Calculated properties

rev-vdW-DF2 run on ScSb3Se4Te2 [Pm, No. 6] finished: V/N = 28 Å³/atom
PET-OMAD-S (machine-learned potential) run on Cu6BiSbSe8 [Amm2, No. 38] finished: V/N = 23 Å³/atom
PBEsol run on CaZnPtGe2 [I-4m2] finished: V/N = 18 Å³/atom
PET-MAD-S 1.6 (machine-learned potential) run on Pt6TeSe5 [R32, No. 155] finished: V/N = 20 Å³/atom
PBEsol run on V2Mo3 [R-3m] finished: V/N = 14 Å³/atom
PBEsol run on Rb10CuAuO4Te2 [I4/mmm, No. 139] finished: V/N = 33 Å³/atom
r2SCAN run on Cd2SiF8 [C2/m, No. 12] finished: V/N = 13 Å³/atom
rev-vdW-DF2 run on BiSbSe4 [P-1, No. 2] finished: V/N = 29 Å³/atom